| Crystal | Space group | Functional | Volume [Å³ per atom] |
|---|---|---|---|
| Ac3Mg3Ni2Zn | P-62m | PBEsol | 24.0 |
| La4PaNb10Al20 | I4/m | r2SCAN | 19.2 |
| Li3Cd2NbO6 | Fddd | r2SCAN | 10.8 |
| Li2AgSc3S6 | P31m | r2SCAN | 20.1 |
| CeSiO | Cmcm | r2SCAN | 18.0 |
| K4SnSe4 | P-42_1c | r2SCAN+rVV10 | 34.0 |
| beta-SiB3 | - | HSE06 | 10.1 |
| TiCoBi | F-43m | r2SCAN | 17.9 |
| CuCr2O6(OH)2 | P21/c | r2SCAN+U+rVV10 | 11.8 |
| ordered Cu2Se2.5S0.5 | Pmmn | r2SCAN | 19.3 |
| pyrochlore La2Sn2O7 | - | r2SCAN | 14.0 |
| AgAl3AsPS2 | Pmc2_1 | r2SCAN | 21.5 |
| TiRe3N2 | P6_3/mmc | r2SCAN | 11.3 |
| Bi7Te5 | P-3m1 | r2SCAN+rVV10 | 34.6 |
| Ti2Hg2O | P-3m1 | r2SCAN | 15.8 |
| Ca2MnMoO6 | P21/c | r2SCAN+U | 11.9 |